DFT results

According to DFT-PBEsol, a neutral sulfur-on-selenium antisite (S_Se) in Ga2SSe2 (I41md) (50-atom supercell, referenced to the pure elements) has a defect formation energy of -0.25 eV.

At the MACE-MPA-0 (machine-learned potential) level, a neutral O vacancy (next to 2 Sn and 1 Zn) in Sn2ZnO3 (Pmn21) (24-atom cell, from the pure elements) (remark: doubtful: it includes the strain energy of another functional's geometry) shows a defect formation energy of 3.22 eV.